DFT results

We ran DFT (r2SCAN) on Cs2Rb2Se in R-3m and found that its volume per atom is 68.8 Å^3/atom.
We ran hybrid DFT (HSE06) on GaAl4N5 in R3m and found that its volume per atom is 10.6 Å^3/atom.